When a Ta atom (in Cl4Ta; bonded to 4 Cl, and to 3 Ir of the surface) of the adsorbed product of the step TaCl5 → TaCl4* + Cl* on bare Ir(111) (coverage 0.98 per nm²) is calculated with r2SCAN ΔSCF on r2SCAN+rVV10 geometries (remark: its lab check passed, but had no case like this; its calibration, in a metal, may not carry over; the product may have lower forms; less sure for a transition metal in a compound), the binding energy of the Ta 4f7/2 photoemission line (zero at the Fermi level, calibrated using one measured line) is 24.47 eV.
When a surface Ta atom (bonded to 5 N, and to F of the adsorbate; 0.5 Å below the adsorbate-free surface's top heavy atom; one of 2 alike) beside reacted CF4 (split into CF2 (on Ta) and 2 × F (on Ta)) on bare cubic TaN(100), distorted (coverage 0.65 per nm²) is calculated with RPBE ΔSCF on r2SCAN+rVV10 geometries (remark: its lab check passed, but had no case like this; the thin slab distorts; the surface is metastable, as it has a lower form; the slab is probably too thin, so it may be 0.4 eV off; its calibration, in a metal, may not carry over; other products may be lower), the binding energy of the Ta 4f7/2 photoemission line (zero at the Fermi level, calibrated using one measured line) is 24.17 eV.